DFT results

ωB97M-V//ωB97X-D3(BJ) gives the gas-phase protolysis RhCl(PF3)2 + (CH3)2NNH2 → Rh(CH3N(CH3)NH)(PF3)2 + HCl a ratio of the Eckart tunneling-corrected to the uncorrected rate constant for the highest TS at 100 °C of 1, a ratio of the Eckart tunneling-corrected to the uncorrected rate constant for the highest TS at 200 °C of 1, a ratio of the Eckart tunneling-corrected to the uncorrected rate constant for the highest TS at 300 °C of 1 and a ratio of the Eckart tunneling-corrected to the uncorrected rate constant for the highest TS at 400 °C of 1.
ωB97M-V//ωB97X-D3(BJ) predicts that the gas-phase ligand-exchange reaction NbF$_5$ + SiCl(CH$_3$)$_3$ → NbClF$_4$ + SiF(CH$_3$)$_3$ has a ratio of the Eckart tunneling-corrected to the uncorrected rate constant for the highest TS at 100 °C of 1, a ratio of the Eckart tunneling-corrected to the uncorrected rate constant for the highest TS at 200 °C of 1, a ratio of the Eckart tunneling-corrected to the uncorrected rate constant for the highest TS at 300 °C of 1 and a ratio of the Eckart tunneling-corrected to the uncorrected rate constant for the highest TS at 400 °C of 1.
ωB97M-V//ωB97X-D3(BJ) predicts that the gas-phase reaction of IrH(PF$_3$)$_3$ with HCl giving the oxidative-addition product IrH$_2$Cl(PF$_3$)$_3$ has a ratio of the Eckart tunneling-corrected to the uncorrected rate constant for the highest TS at 100 °C of 1, a ratio of the Eckart tunneling-corrected to the uncorrected rate constant for the highest TS at 200 °C of 1, a ratio of the Eckart tunneling-corrected to the uncorrected rate constant for the highest TS at 300 °C of 0.99 and a ratio of the Eckart tunneling-corrected to the uncorrected rate constant for the highest TS at 400 °C of 0.99.
ωB97M-V//ωB97X-D3(BJ) gives the gas-phase addition Mo((CH3)3CN)2(N(CH3)2)2 + HCl → Mo((CH3)3CNH)((CH3)3CN)(N(CH3)2)2Cl a ratio of the Eckart tunneling-corrected to the uncorrected rate constant for the highest TS at 100 °C of 1, a ratio of the Eckart tunneling-corrected to the uncorrected rate constant for the highest TS at 200 °C of 1, a ratio of the Eckart tunneling-corrected to the uncorrected rate constant for the highest TS at 300 °C of 1 and a ratio of the Eckart tunneling-corrected to the uncorrected rate constant for the highest TS at 400 °C of 1.
ωB97M-V//ωB97X-D3(BJ) gives the vapor-phase oxidative addition of PH$_3$ at the metal center of Ru(dmbd)(CO)$_2$ leading to RuH(dmbd)(PH$_2$)(CO)$_2$ (dmbd: 2,3-dimethylbutadiene) a ratio of the Eckart tunneling-corrected to the uncorrected rate constant for the highest TS at 100 °C of 1, a ratio of the Eckart tunneling-corrected to the uncorrected rate constant for the highest TS at 200 °C of 1, a ratio of the Eckart tunneling-corrected to the uncorrected rate constant for the highest TS at 300 °C of 1 and a ratio of the Eckart tunneling-corrected to the uncorrected rate constant for the highest TS at 400 °C of 1.
ωB97M-V//ωB97X-D3(BJ) gives the homogeneous gas-phase protolytic reaction between RuCl₃F and HF producing RuCl₂F₂ and HCl a Eckart tunneling factor at the highest transition state (100 °C, quintet path) of 1, a Eckart tunneling factor at the highest transition state (200 °C, quintet path) of 1, a Eckart tunneling factor at the highest transition state (300 °C, quintet path) of 1 and a Eckart tunneling factor at the highest transition state (400 °C, quintet path) of 1.
ωB97M-V//ωB97X-D3(BJ) predicts that the gas-phase reaction of RhH(PF$_3$)$_3$ with CH$_4$ giving the oxidative-addition product RhH$_2$(CH$_3$)(PF$_3$)$_3$ has a ratio of the Eckart tunneling-corrected to the uncorrected rate constant for the highest TS at 100 °C of 1.7, a ratio of the Eckart tunneling-corrected to the uncorrected rate constant for the highest TS at 200 °C of 1.4, a ratio of the Eckart tunneling-corrected to the uncorrected rate constant for the highest TS at 300 °C of 1.2 and a ratio of the Eckart tunneling-corrected to the uncorrected rate constant for the highest TS at 400 °C of 1.2.
ωB97M-V//ωB97X-D3(BJ) predicts that the gas-phase protolysis TaH2(NH2)Cp2 + NH3 → TaH(NH2)2Cp2 + H2 has a ratio of the Eckart tunneling-corrected to the uncorrected rate constant for the highest TS at 100 °C of 1.7, a ratio of the Eckart tunneling-corrected to the uncorrected rate constant for the highest TS at 200 °C of 1.4, a ratio of the Eckart tunneling-corrected to the uncorrected rate constant for the highest TS at 300 °C of 1.2 and a ratio of the Eckart tunneling-corrected to the uncorrected rate constant for the highest TS at 400 °C of 1.2.
ωB97M-V//ωB97X-D3(BJ) predicts that the reaction of Sn(CH$_3$)$_4$ with Si$_2$H$_6$ to form Sn(SiH$_3$)(CH$_3$)$_3$ and SiH$_3$CH$_3$ in the gas phase has a ratio of the Eckart tunneling-corrected to the uncorrected rate constant for the highest TS at 100 °C of 1, a ratio of the Eckart tunneling-corrected to the uncorrected rate constant for the highest TS at 200 °C of 1, a ratio of the Eckart tunneling-corrected to the uncorrected rate constant for the highest TS at 300 °C of 1 and a ratio of the Eckart tunneling-corrected to the uncorrected rate constant for the highest TS at 400 °C of 1.
ωB97M-V//ωB97X-D3(BJ) gives the gas-phase insertion WH2Cp2 + SiHCl → WH(SiH2Cl)Cp2 a ratio of the Eckart tunneling-corrected to the uncorrected rate constant for the highest TS at 100 °C of 1, a ratio of the Eckart tunneling-corrected to the uncorrected rate constant for the highest TS at 200 °C of 1, a ratio of the Eckart tunneling-corrected to the uncorrected rate constant for the highest TS at 300 °C of 1 and a ratio of the Eckart tunneling-corrected to the uncorrected rate constant for the highest TS at 400 °C of 1.
ωB97M-V//ωB97X-D3(BJ) gives the protolytic elimination of HCl from Ti(CH$_3$)Cl$_3$ + CH$_3$OH to form Ti(CH$_3$O)(CH$_3$)Cl$_2$ in the gas phase a ratio of the Eckart tunneling-corrected to the uncorrected rate constant for the highest TS at 100 °C of 1.3, a ratio of the Eckart tunneling-corrected to the uncorrected rate constant for the highest TS at 200 °C of 1.2, a ratio of the Eckart tunneling-corrected to the uncorrected rate constant for the highest TS at 300 °C of 1.1 and a ratio of the Eckart tunneling-corrected to the uncorrected rate constant for the highest TS at 400 °C of 1.1.
ωB97M-V//ωB97X-D3(BJ) gives the gas-phase addition pathway from VOCl$_3$ + CH$_3$OH to V(CH$_3$O)(OH)Cl$_3$ a ratio of the Eckart tunneling-corrected to the uncorrected rate constant for the highest TS at 100 °C of 5.6.
ωB97M-V//ωB97X-D3(BJ) predicts that the gas-phase silylation Co(acac)2 + Si2H6 → Co(SiH3)(acac) + SiH3OC(CH3)(CHC(CH3)(O)) (acac: acetylacetonate) has a ratio of the Eckart tunneling-corrected to the uncorrected rate constant for the highest TS at 100 °C of 1, a ratio of the Eckart tunneling-corrected to the uncorrected rate constant for the highest TS at 200 °C of 1, a ratio of the Eckart tunneling-corrected to the uncorrected rate constant for the highest TS at 300 °C of 1 and a ratio of the Eckart tunneling-corrected to the uncorrected rate constant for the highest TS at 400 °C of 1.
ωB97M-V//ωB97X-D3(BJ) gives gas-phase ligand exchange between SiH(CH$_3$)$_2$(N(CH$_3$)$_2$) and BH$_3$ to give SiH$_2$(CH$_3$)(N(CH$_3$)$_2$) and BH$_2$CH$_3$ a ratio of the Eckart tunneling-corrected to the uncorrected rate constant for the highest TS at 100 °C of 1.1, a ratio of the Eckart tunneling-corrected to the uncorrected rate constant for the highest TS at 200 °C of 1, a ratio of the Eckart tunneling-corrected to the uncorrected rate constant for the highest TS at 300 °C of 1 and a ratio of the Eckart tunneling-corrected to the uncorrected rate constant for the highest TS at 400 °C of 1.
ωB97M-V//ωB97X-D3(BJ) predicts that the protolytic elimination of HI from Hf(OH)$_2$I$_2$ + H$_2$O to form Hf(OH)$_3$I in the gas phase has a ratio of the Eckart tunneling-corrected to the uncorrected rate constant for the highest TS at 100 °C of 1.1, a ratio of the Eckart tunneling-corrected to the uncorrected rate constant for the highest TS at 200 °C of 1.1, a ratio of the Eckart tunneling-corrected to the uncorrected rate constant for the highest TS at 300 °C of 1 and a ratio of the Eckart tunneling-corrected to the uncorrected rate constant for the highest TS at 400 °C of 1.
ωB97M-V//ωB97X-D3(BJ) gives the gas-phase ligand-exchange reaction SnCl$_4$ + GeH$_4$ → SnHCl$_3$ + GeH$_3$Cl a ratio of the Eckart tunneling-corrected to the uncorrected rate constant for the highest TS at 100 °C of 1.1, a ratio of the Eckart tunneling-corrected to the uncorrected rate constant for the highest TS at 200 °C of 1, a ratio of the Eckart tunneling-corrected to the uncorrected rate constant for the highest TS at 300 °C of 1 and a ratio of the Eckart tunneling-corrected to the uncorrected rate constant for the highest TS at 400 °C of 1.
ωB97M-V//ωB97X-D3(BJ) gives the protolytic elimination of H$_2$ from SiHFI$_2$ + HF to form SiF$_2$I$_2$ in the gas phase a ratio of the Eckart tunneling-corrected to the uncorrected rate constant for the highest TS at 100 °C of 2.4, a ratio of the Eckart tunneling-corrected to the uncorrected rate constant for the highest TS at 200 °C of 1.7, a ratio of the Eckart tunneling-corrected to the uncorrected rate constant for the highest TS at 300 °C of 1.4 and a ratio of the Eckart tunneling-corrected to the uncorrected rate constant for the highest TS at 400 °C of 1.3.